amorphous SiO2 with 4.1 OH/nm², (1-ethyl-1,4-cyclohexadiene)(ethylbenzene)ruthenium adsorbed on a full inhibitor layer of (dimethylamino)trimethylsilane (bound by SiMe3(NMe2) + H* → SiC3H9* + C2H7N; 2.8 per nm²), less one molecule per cell,, 1.45 nm² cell, gas at 10 Pa
functional: transition-state theory on ωB97M-V//r2SCAN+rVV10
remark: not checked against measurements; one patch of a glass that a learned potential made; the slab has a lower form; with estimated vibrations
log10 of the equilibrium fractional coverage by the intact molecule, ignoring reactions (250 °C): -6.7

amorphous Si3N4 surface with 4.3 NH2 nm⁻² and 4.3 NH nm⁻², MoCl5 adsorbed on a full inhibitor layer of pinacolborane (bound by HBpin + H* → BC6H12O2* + H2; 1.7 per nm²), less one molecule per cell,, 1.16 nm² cell, gas at 10 Pa
functional: transition-state theory on optB88-vdW//r2SCAN+rVV10
remark: not checked against measurements; one patch of a glass that a learned potential made; the slab has a lower form; with estimated vibrations
log10 of the equilibrium fractional coverage by the intact molecule, ignoring reactions (400 °C): -3.0

clean Cu(111), RuO4 adsorbed on a full inhibitor layer of 1-hexyne (bound by BuCCH → C6H9* + ½ H2; 6.1 per nm²), 1.48 nm² cell, gas at 10 Pa
functional: transition-state theory on optB88-vdW//r2SCAN+rVV10
remark: not checked against measurements; each molecule is taken to wait as the bound ion; it binds more strongly between the inhibitors; the adsorbed precursor is ionized, so this holds only at about one per cell; with estimated vibrations
log10 of the equilibrium fractional coverage by the intact molecule, ignoring reactions (250 °C): -2.1

bare (100) face of TiN, bis(tert-butylimido)bis(dimethylamido)molybdenum adsorbed on a full inhibitor layer of acetylacetone (enol) (bound by Hacac → C5H7O2* + ½ H2; 3.4 per nm²), less one molecule per cell,, 1.78 nm² cell, gas at 10 Pa
functional: transition-state theory on optB88-vdW//r2SCAN+rVV10
remark: not checked against measurements; with estimated vibrations
log10 of the equilibrium fractional coverage by the intact molecule, ignoring reactions (250 °C): -7.1

bare W(110), tetrakis(dimethylamido)hafnium adsorbed on a full inhibitor layer of ethanethiol (bound by EtSH → C2H5S* + ½ H2; 6.1 per nm²), 1.48 nm² cell, gas at 10 Pa
functional: transition-state theory on rev-vdW-DF2//r2SCAN+rVV10
remark: not checked against measurements; with estimated vibrations
log10 of the equilibrium fractional coverage by the intact molecule, ignoring reactions (250 °C): -12.0

bare Ru(0001), HfCl4 adsorbed on a full inhibitor layer of methanethiol (bound by MeSH → CH3S* + ½ H2; 6.3 per nm²), 1.57 nm² cell, gas at 10 Pa
functional: transition-state theory on rev-vdW-DF2//r2SCAN+rVV10
remark: not checked against measurements; the inhibitors move aside, over an unknown barrier; with estimated vibrations
log10 of the equilibrium fractional coverage by the intact molecule, ignoring reactions (250 °C): -6.9

amorphous HfO2 with 6.7 OH/nm², MoO2Cl2 adsorbed on a full inhibitor layer of ethanol (bound by EtOH + OH* → C2H5O* + H2O; 5.9 per nm²), 1.19 nm² cell, gas at 10 Pa
functional: transition-state theory on rev-vdW-DF2//r2SCAN+rVV10
remark: not checked against measurements; one patch of a glass that a learned potential made; with estimated vibrations
log10 of the equilibrium fractional coverage by the intact molecule, ignoring reactions (400 °C): -9.9

clean Mo(110), MoCl5 adsorbed on a full inhibitor layer of HCOOH (bound by HCOOH → CHO2* + ½ H2; 7.2 per nm²), 1.54 nm² cell, gas at 10 Pa
functional: transition-state theory on rev-vdW-DF2//r2SCAN+rVV10
remark: not checked against measurements; each molecule is taken to wait as the bound ion; the adsorbed precursor is ionized, so this holds only at about one per cell; with estimated vibrations
log10 of the equilibrium fractional coverage by the intact molecule, ignoring reactions (400 °C): -3.4

amorphous MoO3 with 4.1 OH per nm² (a model of molybdenum's native oxide), tetrakis(dimethylamido)hafnium adsorbed on a full inhibitor layer of acetic acid (bound by AcOH + OH* → C2H3O2* + H2O; 4.1 per nm²), less one molecule per cell,, 1.46 nm² cell, gas at 10 Pa
functional: transition-state theory on HSE06-D3(BJ)//r2SCAN+rVV10
remark: not checked against measurements; a structure isn't fully relaxed; its electronic state is in doubt; one patch of a glass that a learned potential made; the reference layer relaxed to a lower form; with estimated vibrations
log10 of the equilibrium fractional coverage by the intact molecule, ignoring reactions (250 °C): -0.2

silicon (100) surface, 2×1 dimer reconstruction, with one hydrogen atom on each dimer atom, (2,4-dimethylpentadienyl)(ethylcyclopentadienyl)ruthenium adsorbed, 1.18 nm² cell, gas at 10 Pa
functional: transition-state theory on HSE06-D3(BJ)//r2SCAN+rVV10
remark: not checked against measurements; crowded by its periodic images
log10 of the equilibrium fractional coverage by the intact molecule, ignoring reactions (250 °C): -7.1

hydroxylated hexagonal La2O3(0001) slab with a surface OH concentration of 10.0 nm⁻², HfCl4 adsorbed, 1.20 nm² cell, gas at 10 Pa
functional: transition-state theory on rev-vdW-DF2//r2SCAN+rVV10
remark: not checked against measurements; includes a rearrangement of the surface; the slab has a lower form; the surface has many forms, and lower ones may exist
log10 of the equilibrium fractional coverage by the intact molecule, ignoring reactions (250 °C): 0.0

Cu2O(100) with 5.6 bridging OH per nm² (a model of copper's native oxide), HfCl4 adsorbed on a full inhibitor layer of (dimethylamino)trimethylsilane (bound by SiMe3(NMe2) + H* → SiC3H9* + C2H7N; 2.8 per nm²), 1.43 nm² cell, gas at 10 Pa
functional: transition-state theory on rev-vdW-DF2//r2SCAN+rVV10
remark: not checked against measurements; with estimated vibrations
log10 of the equilibrium fractional coverage by the intact molecule, ignoring reactions (250 °C): -10.3